Simulation summary

r²SCAN gives the bound C–vacancy pair, with the vacancy on the Si site, in WSi₂ in No. 139 (1 Si and 4 W around the carbon atom) a minimum C-Si distance of 2.09 Å, a minimum C-W distance of 2.33 Å and a C–vacancy distance (vacancy on the nearest ideal Si site) of 0.56 Å.